Compound; Space group; Functional; Result
Au2NiSr; R3m; PET-OMat-S (machine-learned potential); volume 22.9 Å³/atom
SnBaNa2Cl6; R3; r2SCAN+rVV10; effective mass of electrons 1.04 m0
Nb4Ti2N3; Cm; DFT (PBEsol); volume 12.8 Å³/atom
Al2Ni; Fm-3m; PET-OMat-S (machine-learned potential); lowest q = 0 optical phonon frequency ν_opt (minus sign if imaginary) 270.5 cm^-1